{"compound": "Ca2Ni3As", "space_group": "R-3m", "method": "PET-OMat-S (machine-learned potential)", "bulk modulus [GPa]": 84}
{"compound": "LuMoO4", "space_group": "No. 15", "method": "mTASK", "net magnetic moment [μB per atom]": 0.17}
{"compound": "Ba2CoB2O6", "space_group": "No. 166", "system": "+1.2% equibiaxial strain in (0001)", "method": "GGA-PBEsol", "volume [Å³ per atom]": 12.2}
{"compound": "Ti2Mg5", "space_group": "No. 166", "method": "MACE-MPA-0 (machine-learned potential)", "bulk modulus [GPa]": 52}
{"compound": "Co5Ni3Pd2", "space_group": "Amm2", "method": "r²SCAN", "density of states within about 0.2 eV of the Fermi level [states/eV per atom]": 0.884, "spin polarisation near the Fermi level [%]": -68.30, "largest spin moment on one atom [μB]": 2.028}
{"compound": "CBrN", "space_group": "No. 59", "system": "+0.8% equibiaxial strain in (010)", "method": "HSE06+D3", "longest distance from N to its first shell of neighbours [Å]": 1.157, "strain normal to the (010) plane [%]": -0.774}
{"compound": "NbGeO4", "space_group": "No. 82", "system": "lattice parameters set to VGeO4 values", "method": "r²SCAN", "mean distance to the nearest neighbour [Å]": 1.806}
{"compound": "Ga3Al3P4Sb2", "space_group": "P3m1", "method": "PET-OMAD-S (machine-learned potential)", "remark": "without LO-TO splitting", "highest zone-center phonon frequency [cm⁻¹]": 425}
{"compound": "ZrPdAuTl", "space_group": "No. 216", "method": "GGA-PBEsol", "volume [Å³ per atom]": 18.5}
{"compound": "RuTi3Ni4Ge4", "space_group": "No. 156", "method": "PET-OMat-S (machine-learned potential)", "volume [Å³ per atom]": 13.8}
{"compound": "InNbS3", "space_group": "No. 11", "system": "+0.5% equibiaxial strain in (100)", "method": "r²SCAN+D3(BJ)", "volume [Å³ per atom]": 19.7}
{"compound": "Ni2CoIn2", "space_group": "No. 156", "method": "DFT-LDA", "remark": "doubtful: it includes the strain energy of another functional's geometry", "formation energy [eV per atom]": 0.05}
{"compound": "Li2CuPS4", "space_group": "No. 121", "method": "GGA-PBEsol", "lattice constant a [Å]": 5.133, "lattice constant c [Å]": 11.04, "density [g/cm³]": 2.702, "mean distance to the nearest neighbour [Å]": 2.179}
{"compound": "Pt4Ni3", "space_group": "No. 146", "system": "without spin polarization", "method": "BLYP", "density of states within about 0.4 eV of the Fermi level [states/eV per atom]": 1.889}
{"compound": "PtCuAl", "space_group": "No. 74", "method": "r²SCAN", "volume [Å³ per atom]": 13.4}
{"compound": "Co2Pt2Ni3", "space_group": "No. 12", "system": "[010] axis strained uniaxially by +0.8%", "method": "HSE", "remark": "doubtful: it relaxed to a cell whose proportions differ from the given one's by over 8%", "net magnetic moment [μB per atom]": 1.08}